Calculated properties

Formula; Symmetry; Case; Theory; Remark; Result
MgHg₄Se₂Te₃; #12; -; r2SCAN; doubtful: it includes the strain energy of another functional's geometry; formation enthalpy -0.26 eV/atom
epsilon1-tricopper germanide; #59; -1% uniaxial strain along [100]; PBEsol; -; mean atomic volume 12.2 Å³/atom
Ba₂MnSe₄; #139; -; BEEF-vdW; "not the ground state; doubtful: it includes the strain energy of another functional's geometry"; formation enthalpy -1.32 eV/atom
LiBaCa₃B₃N₆; #166; -; PET-MAD-S 1.6 (machine-learned potential); -; "elastic tensor component C44 51.64 GPa; Hill-averaged Poisson ratio 0.264; longitudinal acoustic velocity (polycrystalline average) 6.612 km s⁻¹; isotropic aggregate VS 3.743 km s⁻¹; ΘD (elastic) 520.0 K"
Ag₂HgGeSe₃Te; #8; -; SG4; -; formation enthalpy -0.12 eV/atom
LiLuNiGe; F-43m; -; PBEsol; -; K0 105 GPa
Mg₇P₃; #186; -; PBEsol; -; formation enthalpy -0.36 eV/atom
Pb₃ZrTi₂O₉; #65; at 6 GPa; HSE06; -; calculated bandgap energy 3.22 eV
Cd₅ZnS₅Se; #8; -; PET-OMat-S+D3(BJ) (machine-learned potential); -; mean atomic volume 24.7 Å³/atom
TaWCu2Rh2; Imm2; -; PET-OMat-S (machine-learned potential); -; mean atomic volume 14.3 Å³/atom
IrPt₃; #129; -; r2SCAN-L; doubtful: it includes the strain energy of another functional's geometry; formation enthalpy 0.03 eV/atom
In9SnBi2; P4/mmm; +1% biaxial strain in the (001) plane; PBEsol; -; density of states within about 0.4 eV of the Fermi energy 0.518 states/eV per atom
Y₃TaO₇; #63; -1% biaxial strain in the (010) plane; r2SCAN; -; "distance from tantalum to the furthest atom in its first coordination sphere 1.982 angstrom; εzz (z normal to the (010) plane) 0.702 %"
CdSc₂O₄; #111; -; r2SCAN; -; CBM effective mass 0.48 m_e
cubic BaVO₃; -; -; LAK; doubtful; maximum local spin moment 1.065 μB
Rb2AgLuF6; Fm-3m; -; SCAN+rVV10; -; formation enthalpy -3.18 eV/atom